Simulation summary

Mg₄O₅V (R3̄m, #166), temperature: 300
functional: r2SCAN+U
remark: without scattering by spins
lattice thermal conductivity in its best direction at 300 K by the Boltzmann equation in r2SCAN+U: 31.75 W/(m K)
mean lattice thermal conductivity with one isotope of each element at 300 K by the Boltzmann equation in r2SCAN+U: 30.07 W/(m K)
lattice thermal conductivity along a at 300 K by the Boltzmann equation in r2SCAN+U: 31.75 W/(m K)
lattice thermal conductivity along b at 300 K by the Boltzmann equation in r2SCAN+U: 31.75 W/(m K)
lattice thermal conductivity along c at 300 K by the Boltzmann equation in r2SCAN+U: 19.05 W/(m K)

O₄RhW (Cmmm, #65), temperature: 300
functional: r2SCAN+U
remark: without scattering by spins
lattice thermal conductivity in its best direction at 300 K by the Boltzmann equation in r2SCAN+U: 74.63 W/(m K)
mean lattice thermal conductivity with one isotope of each element at 300 K by the Boltzmann equation in r2SCAN+U: 43.23 W/(m K)
lattice thermal conductivity along a at 300 K by the Boltzmann equation in r2SCAN+U: 23.79 W/(m K)
lattice thermal conductivity along b at 300 K by the Boltzmann equation in r2SCAN+U: 30.04 W/(m K)
lattice thermal conductivity along c at 300 K by the Boltzmann equation in r2SCAN+U: 74.63 W/(m K)